DFT results

formula  space group  system  functional  result
Zn(NH3)CO3  Pna21, No. 33  gap: HSE06  the Bethe-Salpeter equation (on r²SCAN's bands)  lowest singlet exciton binding energy from the Bethe–Salpeter equation 1.418 eV; energy offset ΔE of the lowest optically bright exciton from the lowest singlet state 1198 meV; E(first non-dark singlet) − E(S_1) 780 meV; energy of the lowest singlet exciton relative to the lowest triplet 275.8 meV
LuAuO2  R-3m, No. 166  -  the Bethe-Salpeter equation (on r²SCAN's bands)  lowest singlet exciton binding energy from the Bethe–Salpeter equation 0.214 eV; energy offset ΔE of the lowest optically bright exciton from the lowest singlet state 0.000 meV; E(first non-dark singlet) − E(S_1) 0.000 meV; first bright exciton's total oscillator strength 5.33 per nm³; polarization-maximized oscillator strength of the lowest bright excitonic transition 8.0 per nm³
Sr3CaN2I2  Cm, No. 8  -  the Bethe-Salpeter equation (on r²SCAN's bands)  lowest singlet exciton binding energy from the Bethe–Salpeter equation 0.481 eV; energy offset ΔE of the lowest optically bright exciton from the lowest singlet state 78 meV; E(first non-dark singlet) − E(S_1) 0.000 meV; first bright exciton's total oscillator strength 0.27 per nm³; polarization-maximized oscillator strength of the lowest bright excitonic transition 0.8 per nm³; energy of the lowest singlet exciton relative to the lowest triplet 88.7 meV
Pr17Dy6SbO36  P1, No. 1  gap: G0W0  the Bethe-Salpeter equation (on r²SCAN's bands)  lowest singlet exciton binding energy from the Bethe–Salpeter equation 0.614 eV; first bright exciton's total oscillator strength 0.24 per nm³; polarization-maximized oscillator strength of the lowest bright excitonic transition 0.7 per nm³; energy of the lowest singlet exciton relative to the lowest triplet 749.7 meV